Computed values

Q: What does PBE+U give for Li₂LaV₂O₇ (I4/mmm, no. 139)?
A: The largest on-site spin moment is 0.580 Bohr magnetons.

Q: What does GFN1-xTB (tight binding) give for TiWS₂Se₂ (P6̄m2, no. 187)?
A: The C33 is 95.84 GPa, the C44 is 2.67 GPa and the Poisson's ratio (Hill) is 0.340.

Task: estimate the PET-OMAD-S (machine-learned potential) result for CaI₂ (Pnnm, no. 58).
Answer: polycrystalline shear modulus in the Voigt-Reuss-Hill approximation 7.19 GPa, Young's modulus E in the Hill approximation 18.98 GPa, Poisson's ratio (Hill) 0.320, vL (polycrystal) 2.573 km/s, isotropic aggregate VS 1.324 km/s and Debye temperature from elastic constants 129.4 K

Q: What does DFT-PBEsol give for L12 AlFe₃?
A: The DOS within ~0.2 eV of EF is 0.614 states/eV per atom, the mean Fermi velocity ⟨vF⟩ is 2.818 10⁵ m/s, the near-EF spin polarization is -13.09 % and the largest on-site spin moment is 2.276 Bohr magnetons.
Experiment gives AlFe3 (Fm-3m) an ordered moment of 2.14 μB (for Fe, Fe I site).

Q: What does GFN1-xTB (tight binding) give for B₅P₃As₂ (R3m, no. 160)?
A: The calculated bandgap is 1.71 eV.

Q: What does DFT-HSE06 give for a two-dimensional crystal of Sn₃S₂Se₄ (remark: doubtful)?
A: The electron affinity (EA) is 4.89 eV.

Q: What does DFT (LDA) give for RhNiCuAl3 (Amm2)?
A: The mean atomic volume is 12.3 Å³/atom.

Task: estimate the GW (G₀W₀@PBE) result for B4 MgO (biaxial ε∥ = -1%, (101̄0) plane).
Answer: calculated bandgap 5.58 eV
Experiment gives unstrained MgO (Fm-3m) a band gap of 7.67 eV (ground-state structure, not zinc-blende).

Task: estimate the HSE06@PBE result for In₂GaPAs₂ (Cm, no. 8) (uniaxially strained by +1% along [001]).
Answer: calculated bandgap 0.76 eV

Q: What does CHGNet 0.3.0 (machine-learned potential) give for HfZrO₄ (P4̄m2, no. 115) (at 8 GPa) (remark: without LO-TO splitting)?
A: The highest optical phonon frequency at Γ is 668 cm⁻¹.

Task: estimate the WC result for Pb₂ZrTiO₆ (P4/mmm, no. 123) (remark: doubtful: it includes the strain energy of another functional's geometry).
Answer: E_f -2.40 eV/atom

Task: estimate the DFT-HSE06 result for In₃AlP₂N₂ (Amm2, no. 38) (remark: doubtful: the step to a band edge, which was taken from another method's bands, may not hold here).
Answer: calculated bandgap 0.00 eV